Computed values

B4 Co2 Ni1 Pt1 (Pm, No. 6), biaxial ε_∥ = -1.5%, (100) plane by PET-OMat-S (machine-learned potential) → atomic volume 9 Å³/atom
Hf1 O9 Sr3 Ti2 (P4/mmm, No. 123), +1.2% axial strain in the [001] direction by r2SCAN+rVV10 → hole eff. mass (directional harmonic avg.) 1.425 m_0
Al1 Ga1 N1 P1 (P3m1, No. 156), under biaxial strain of +2% in the (0001) plane, other dimensions fixed by PET-OMAD-S+D3(BJ) (machine-learned potential) → lowest q = 0 optical phonon frequency ν_opt (minus sign if imaginary) 116.2 cm-1
Bi1 Cl4 Na1, two-dimensional structure, under an in-plane biaxial strain of +2% by PBEsol → average nearest-neighbor distance 2.719 Å, vertical height h between the lowest and highest atoms 3.039 Å, shortest Cl–neighbor distance in the first coordination shell 2.666 Å, maximum first-shell bond length around chlorine 3.036 Å
Cu1 Nb1 O3 (R-3c, No. 167) by LDA (VWN) → m_e* 0.51 m_0
SiO2 (I41/amd) by PBEsol → lowest q = 0 optical phonon frequency ν_opt (minus sign if imaginary) 339.5 cm-1, ⟨ε_∞⟩ 3.256, zero-frequency electronic refractive index (directional average) 1.804, extraordinary minus ordinary refractive index 0.018; vs measured: SiO2 (phase not stated): electronic permittivity 2.3 (from n squared); SiO2 (quartz (amethyst), P3121): size of the birefringence 0.009 (single crystal); SiO2 (quartz, P3121): refractive index 1.55 (visible range)
Cu1 In1 Ni1 Sn1 (F-43m, No. 216), lattice fixed to that of AuCuNiSn by PBEsol → total magnetic moment per atom 0.0 μB per atom
Al1 In1 P1 Sb1 (P3m1, No. 156) by PET-MAD-S 1.6 (machine-learned potential) (remark: without LO-TO splitting) → highest optical phonon frequency at Γ 401 cm-1
YAlN2 (P3m1) by PBEsol → m_e* 0.25 m_0
Ag2 Mg1 (Fd-3m, No. 227) by rVV10 (remark: without LO-TO splitting) → highest optical phonon frequency at Γ 249 cm-1
CoRh2O4 (Fd-3m), at 4 GPa by RPBE+U → total magnetic moment per atom 0.4 μB per atom
Br6 Sc1 V1 (P-31m, No. 162) by HSE06 → maximum spin magnetic moment on a single atom 1.881 Bohr magnetons
Co1 Hf1 Si1 (F-43m, No. 216) by PBEsol (remark: without LO-TO splitting) → highest optical phonon frequency at Γ 272 cm-1
Cl1 H1 Na2 (R-3m, No. 166), biaxial ε_∥ = -1.6%, (0001) plane by PBEsol → lowest q = 0 optical phonon frequency ν_opt (minus sign if imaginary) 138.0 cm-1, ⟨ε_∞⟩ 2.873
C1 Hf4 N7 Nb4 (Amm2, No. 38), at 5 GPa by SevenNet-l3i5 (machine-learned potential) → atomic volume 11 Å³/atom
Hg1 Mg2 Se1 Te2 (I-4m2, No. 119) by PBEsol+D3(BJ) → hole eff. mass (directional harmonic avg.) 0.260 m_0, polycrystalline shear modulus in the Voigt-Reuss-Hill approximation 11.01 GPa, polycrystalline Young's modulus (Hill) 30.47 GPa, elastic stiffness constant C11 66.67 GPa, elastic stiffness constant C12 34.47 GPa